Simulation summary

r2SCAN-D4//rev-vdW-DF2 run on sublimation 1/2 Ga2(C7H8NO)2(Me)4(s) → GaC9H14NO(g) (C7H8NO has SMILES CC([O-])c1ccccn1), molecular crystal in the P2/c structure, primitive cell of 2 formula units (remark: the same calculation in rev-vdW-DF2 missed its lab check on differences between like compounds) finished: electronic sublimation energy (no vibrational corrections) = 120.4 kJ/mol, enthalpy of sublimation at 298 K, estimated as the static sublimation energy minus 2RT = 115.4 kJ/mol
r2SCAN+rVV10//rev-vdW-DF2 run on sublimation 1/2 Al2(NEt2)2H4(s) → AlC4H12N(g), molecular crystal in the P21/c structure, primitive cell of 2 formula units (remark: the same calculation in rev-vdW-DF2 missed its lab check on differences between like compounds) finished: electronic sublimation energy (no vibrational corrections) = 172.0 kJ/mol, Δ_subH at 298 K = 165.8 kJ/mol
r2SCAN-D4//rev-vdW-DF2 run on solid Zn(C9H12N2)(acac)2 (C9H12N2 has SMILES c1cc(N2CCCC2)ccn1), molecular crystal, space group Fdd2, 2 formula units per primitive cell (remark: the same calculation in rev-vdW-DF2 missed its lab check on differences between like compounds) finished: electronic sublimation energy (no vibrational corrections) = 193.7 kJ/mol, enthalpy of sublimation at 298 K, estimated as the static sublimation energy minus 2RT = 188.8 kJ/mol, static sublimation energy (D4 dispersion term only) = 102.7 kJ/mol
r2SCAN+rVV10//rev-vdW-DF2 run on solid Ni(C12H28NP2Te)2 (C12H28NP2Te has SMILES CC(C)P(N=P([Te-])(C(C)C)C(C)C)C(C)C), molecular crystal, space group P-1, 1 formula unit per primitive cell (remark: the same calculation in rev-vdW-DF2 missed its lab check on differences between like compounds) finished: electronic sublimation energy (no vibrational corrections) = 205.2 kJ/mol, Δ_subH at 298 K = 201.8 kJ/mol
PBE0-D4//rev-vdW-DF2 run on sublimation Zr2(dmap)2(OiPr)6(s) → Zr2(dmap)2(OiPr)6(g), molecular crystal, SG P-1, 2 f.u./primitive cell, disordered structure treated as ordered (remark: the same calculation in rev-vdW-DF2 missed its lab check on differences between like compounds) finished: electronic sublimation energy (no vibrational corrections) = 129.2 kJ/mol, enthalpy of sublimation at 298 K, estimated as the static sublimation energy minus 2RT = 124.3 kJ/mol, static sublimation energy (D4 dispersion term only) = 159.2 kJ/mol
r2SCAN+rVV10//rev-vdW-DF2 run on sublimation Al2(OSiMe3)2H4(s) → Al2(OSiMe3)2H4(g), molecular crystal in the C2/c structure, primitive cell of 2 formula units (remark: the same calculation in rev-vdW-DF2 missed its lab check on differences between like compounds) finished: electronic sublimation energy (no vibrational corrections) = 126.4 kJ/mol, enthalpy of sublimation at 298 K, estimated as the static sublimation energy minus 2RT = 121.5 kJ/mol
r2SCAN+rVV10//rev-vdW-DF2 run on solid Ir(cod)(C5H6B) (C5H6B has SMILES B1C=CC=C[CH-]1), molecular crystal, space group P21/c, 4 formula units per primitive cell, hypothetical packing copied from the Rh analogue, an ordered model of a disordered crystal (remark: the same calculation in rev-vdW-DF2 missed its lab check on differences between like compounds) finished: electronic sublimation energy (no vibrational corrections) = 101.0 kJ/mol, enthalpy of sublimation at 298 K, estimated as the static sublimation energy minus 2RT = 96.1 kJ/mol
PBE0-D4//rev-vdW-DF2 run on solid C18H40Cl2N2Si4, molecular crystal, space group P21/c, 2 formula units per primitive cell (remark: the same calculation in rev-vdW-DF2 missed its lab check on differences between like compounds) finished: electronic sublimation energy (no vibrational corrections) = 115.7 kJ/mol, enthalpy of sublimation at 298 K, estimated as the static sublimation energy minus 2RT = 110.7 kJ/mol, static sublimation energy (D4 dispersion term only) = 133.7 kJ/mol
r2SCAN-D4//rev-vdW-DF2 run on sublimation 1/2 Al2(C4H10NO)2(Me)4(s) → AlC6H16NO(g) (C4H10NO has SMILES CNCCC[O-]), molecular crystal in the P21/c structure, primitive cell of 2 formula units (remark: the same calculation in rev-vdW-DF2 missed its lab check on differences between like compounds) finished: electronic sublimation energy (no vibrational corrections) = 123.6 kJ/mol, Δ_subH at 298 K = 117.1 kJ/mol
PBE0-D4//rev-vdW-DF2 run on solid Zn(tBu)2, molecular solid, orthorhombic Pnma, 4 formula units per unit cell (remark: the same calculation in rev-vdW-DF2 missed its lab check on differences between like compounds) finished: electronic sublimation energy (no vibrational corrections) = 65.6 kJ/mol, Δ_subH at 298 K = 61.3 kJ/mol, static sublimation energy (D4 dispersion term only) = 73.8 kJ/mol
PBE0-D4//rev-vdW-DF2 run on solid Mo(C5H12N2S)(CO)5 (C5H12N2S has SMILES CN(C)C(=S)N(C)C), molecular crystal in the P21/c structure, primitive cell of 4 formula units (remark: the same calculation in rev-vdW-DF2 missed its lab check on differences between like compounds) finished: electronic sublimation energy (no vibrational corrections) = 118.7 kJ/mol, Δ_subH at 298 K = 113.3 kJ/mol, static sublimation energy (D4 dispersion term only) = 112.7 kJ/mol
rev-vdW-DF2 run on solid Pt(C8H8F6NO2)2 (C8H8F6NO2 has SMILES COCCN=C(C=C([O-])C(F)(F)F)C(F)(F)F), molecular crystal, space group P-1, 2 formula units per primitive cell, hypothetical packing copied from the Pd analogue, an ordered model of a disordered crystal (remark: this method missed its lab check on differences between like compounds; this functional's sublimation energies depend on the pseudopotentials) finished: electronic sublimation energy (no vibrational corrections) = 142.2 kJ/mol, enthalpy of sublimation at 298 K, estimated as the static sublimation energy minus 2RT = 137.3 kJ/mol, intermolecular cohesive energy (molecules fixed in their crystal conformation) = 149.9 kJ/mol, single-molecule energy change on optimisation in vacuo from the solid-state geometry = -7.6 kJ/mol